Compound	Space group	Case	experiment	Method	Remark	Calculated band gap [eV]
PdCN2	Cmcm	on the lattice of NiCN2	-	PBEsol	doubtful: a missing or small moment may come from starting with too little spin, or none	0.0
monoclinic CaSr₃O₁₂	#5	-	-	GLLB-SC	-	4.8
Bi2Te3-type In₂Te₃	-	uniaxial [11-20] strain of +1.5%	unstrained In2Te3 (F-43m): band gap = 1.0 eV (298 K)	HSE06+D3(BJ)	-	0.0
trigonal Al₆Cu₃Co	#156	uniaxial [1-100] strain of -1%	-	SG4	-	0.0